compound & symmetry & case & theory & remark & result \\
\hline
Cu & No. 225 & La_Cu at the (111) CTB & RPBE on r²SCAN geometries & not checked against measurements & ΔE$_{seg}$ (site adjacent to the fault plane, nearest position, negative = segregation favored) -0.048 eV; minimum segregation energy among sites near the fault, negative if attractive -0.048 eV \\
SiC & P63mc & interstitial H at the quadruple Shockley stacking fault (4,4) on (0001), 4H polytype, Zhdanov numbers counted towards the Si face, charge +1 & HSE06 on r²SCAN geometries (VASP) & not checked against measurements; a relaxation didn't converge; uncertain by about 0.01 eV from the potential step across the fault & energy of segregation from the guest's lower-energy side of the polar fault to its preferred site within or next to the fault (negative when bound) 0.074 eV \\
ZnO & No. 186 & Al replacing Zn at the I$_1$ fault, (0001) plane,, charge state +1 & PBEsol on r²SCAN geometries & not checked against measurements & dopant segregation energy at the site closest to the fault plane, taken from the side of the polar fault with the lower dopant energy, negative values meaning segregation is favored 0.026 eV; dopant segregation energy at the most favorable site near the fault, taken from the side of the polar fault with the lower dopant energy, negative values meaning segregation is favored 0.005 eV \\
Ru & P63/mmc & In on Ru's site at the I1 stacking fault on (0001) & RPBE on r²SCAN geometries & not checked against measurements; the reference site may not be converged & ΔE$_{seg}$ (site adjacent to the fault plane, nearest position, negative = segregation favored) -0.518 eV \\
C & No. 227 & Ti_C at the (111) CTB, charge state 0 & HSE06 on r²SCAN geometries & not checked against measurements & ΔE$_{seg}$ (site adjacent to the fault plane, nearest position, negative = segregation favored) -0.178 eV; minimum segregation energy among sites near the fault, negative if attractive -0.469 eV \\
Mo & No. 229 & substitutional Cu on the Mo site at the maximum of the generalized stacking fault energy (GSFE) curve for 1/2[1$\bar{1}$1] slip on the (110) plane & RPBE on r²SCAN geometries & not checked against measurements & ΔE$_{seg}$ (site adjacent to the fault plane, nearest position, negative = segregation favored) -0.650 eV \\
WSi2 & I4/mmm & Al on W's site at the stacking fault on (110), with a shift of 1/4[1-11] & DFT (r2SCAN) & not checked against measurements & ΔE$_{seg}$ (site adjacent to the fault plane, nearest position, negative = segregation favored) -0.292 eV \\
Nb & No. 229 & substitutional Te on the Nb site at the maximum of the generalized stacking fault energy (GSFE) curve for 1/2[1$\bar{1}$1] slip on the (110) plane & DFT (r2SCAN) & not checked against measurements & ΔE$_{seg}$ (site adjacent to the fault plane, nearest position, negative = segregation favored) -0.179 eV; Δγ per 1% of sites (dilute random solution estimate) 6.7 mJ/m² \\
Si & No. 227 & As_Si at the (111) extrinsic stacking fault, charge state 0, with its electron or hole retained, as under heavy doping & r²SCAN (VASP) & not checked against measurements & ΔE$_{seg}$ (site adjacent to the fault plane, nearest position, negative = segregation favored) 0.007 eV; minimum segregation energy among sites near the fault, negative if attractive -0.011 eV \\
GaAs & No. 216 & Tl substituting for Ga at an intrinsic stacking fault (ISF) on (111), charge state 0 & HSE06 on r²SCAN geometries (VASP) & not checked against measurements & ΔE$_{seg}$ (site adjacent to the fault plane, nearest position, negative = segregation favored) -0.032 eV \\
tantalum replacing one silicon atom in the topmost atomic plane of the cobalt/silicon-terminated (100) surface of CoSi & - & - & RPBE on rescaled rev-vdW-DF2 geometries & the same calculation in rev-vdW-DF2 missed its lab check on pure metals & impurity segregation energy, E(this site) − E(same site type 4.4 Å deep) -0.13 eV \\
BN & No. 216 & Ga substituting for B at an intrinsic stacking fault (ISF) on (111), charge state 0 & DFT (r2SCAN) & not checked against measurements & ΔE$_{seg}$ (site adjacent to the fault plane, nearest position, negative = segregation favored) -0.312 eV; Δγ per 1% of sites (dilute random solution estimate) -9.2 mJ/m² \\